{"formula": "the reaction N2H4* + Cl* → NH2NH* + HCl* on Rh(111)", "xc": "r²SCAN+rVV10//rev-vdW-DF2", "remark": "not checked against measurements; the slab's lower magnetic state isn't used", "reaction energy at infinite separation of the adsorbed species [eV]": 1.23}
{"formula": "H-terminated Si(100)-(2×1), one H per dimer atom", "case": "etch step Cl2(g) → Cl (on a further Si and a further Si) + Cl (on a further Si), with the surface's Si-Si parted (the first reaction of Cl2 near the Si-Si back bond of (*Si)SiCl3; once the site has reacted with 2 HCl), A = 1.18 nm² per surface cell", "xc": "RPBE//r²SCAN+rVV10", "remark": "r2SCAN+rVV10 missed its lab check on barriers; a lower path may exist; another bond may react more easily", "activation energy Ea, referenced to the adsorbed state [eV]": 0.75, "energy of the transition state relative to the isolated reactants [eV]": 0.94, "activation energy of the reverse reaction [eV]": 0.60, "maximum energy climb along the reaction path, from any state to a later one [eV]": 0.94}
{"formula": "clean (0001) surface of ruthenium", "case": "surface Ru atom (bonded to 9 Ru, and to N of the adsorbate; 0.1 Å above the adsorbate-free surface's top heavy atom; one of 3 alike) beside intact adsorbed NH, coverage 0.99 × 10¹⁴ cm⁻²", "xc": "r²SCAN+rVV10", "shortest Ru-Ru bond distance [Å]": 2.59, "max. Ru-Ru bond distance [Å]": 2.87, "r(Ru_surf–N_ads) [Å]": 2.00}
{"formula": "Mo(110) with its terrace covered by 3.6 Cl per nm²", "case": "etch step *MoCl3 + *Cl → MoCl4(g) (the Mo is an adatom, and takes Cl from the terrace), A = 1.12 nm² per surface cell", "xc": "r²SCAN+rVV10", "remark": "not checked against measurements; a structure isn't fully relaxed; the open-shell product is less sure", "energy of the desorbed gaseous product relative to its adsorbed state [eV]": 5.67}
{"formula": "alpha-quartz SiO2", "case": "boron substituting for silicon next to carbon substituting for silicon, charge 0, spin 1/2, about C1 symmetry, nucleus: O with 2 Si at 1.60 to 1.62 Å, 2.55 Å from the atom with the most spin", "xc": "DD-PBE0 on HSE06 geometries", "¹⁷O Fermi contact term [MHz]": -16.2, "¹⁷O axial hyperfine parameter b with A∥ = a + 2b [MHz]": -3.76, "¹⁷O CQ [MHz]": -5.37, "Voronoi spin population of the atom [electrons]": 0.018}
{"formula": "lanthanum-doped wurtzite AlN (16.7% of cation sites)", "case": "Al40La8N48 SQS (one configuration), (0001) film strained biaxially by -1%, homogeneous +P to -P or reverse switching through the layered hexagonal structure", "xc": "r²SCAN+rVV10", "volume per cation site at the transition state [Å^3]": 23.66, "transition-state c/a ratio": 1.648, "calculated electronic band gap (at the transition state) [eV]": 2.04}
{"formula": "oxidative attack of H2O2 on the Si–Si bond of Si(OH)3–SiH3 (a cluster representing silicon) in water", "case": "non-concerted oxidation, 1 mol dm⁻³ etchant, no further explicit water molecules", "xc": "PBE0-D3(BJ)/SMD//B3LYP-D4", "remark": "this method missed its lab check", "activation free energy at 25 °C (largest rise from the reactants or any earlier minimum) [kJ/mol]": 121.3, "base-10 logarithm of the per-bond Eyring rate in s⁻¹ at 25 °C and an etchant concentration of 1 mol L⁻¹": -8.5}
{"formula": "Cu_Al in Al3Ta(110) (Al termination, depth 1.1 Å)", "xc": "rev-vdW-DF2", "vertical offset of Cu above the highest atoms of the clean substrate [Å]": -1.00, "Cu off-centering distance [Å]": 0.05, "closest copper–aluminum contact distance [Å]": 2.62, "closest copper–tantalum contact distance [Å]": 2.78, "Bader charge on Cu [e]": -0.73, "maximum host-atom displacement [Å]": 0.11}